Calculated properties

Compound  Space group  System  Theory  Shortest wavelength at which a waveguide's dispersion is anomalous [nm]
SnTi9O20  C2/m, #12  -  MPB, on r²SCAN with the gap of HSE06  638
Dion–Jacobson layered perovskite Nb3Ca2RbO10  -  -  MPB, on r²SCAN with the gap of HSE06  640
Cd2Ge3O8  P4_332, #212  -  MPB, on r²SCAN with the gap of HSE06  690
BaAl2Ti2O8  P-3  -  MPB, on r²SCAN with the gap of HSE06  713
LaNaSiO4  Pnma, #62  -  MPB, on r²SCAN with the gap of HSE06  605
La3SbO3  C2/m, #12  -  MPB, on r²SCAN with the gap of HSE06  1345
scheelite SrWO4  I41/a  gap: G0W0  MPB, on r²SCAN with the gap of G0W0 from r²SCAN  560
TiLa2O5  Pnma, #62  -  MPB, on r²SCAN with the gap of HSE06  606
TaLaBa2O6  C2/m, #12  -  MPB, on r²SCAN with the gap of HSE06  597
InNaK2Sb2  Cmce, #64  -  MPB, on r²SCAN+rVV10 with the gap of HSE06  1193
MgTeO4  P2_1/c, #14  -  MPB, on r²SCAN with the gap of HSE06  618
γ-WAg2O4  Fd-3m, #227  gap: own  MPB, on r²SCAN  748
CdMgO2  R-3m, #166  -  MPB, on r²SCAN with the gap of HSE06  747
InCdAsS  R3m, #160  -  MPB, on r²SCAN with the gap of HSE06  1795
HgBa2S3  Pnma, #62  -  MPB, on r²SCAN+rVV10 with the gap of HSE06  868
ZnMg3Te4  P-43m, #215  -  MPB, on r²SCAN with the gap of HSE06  804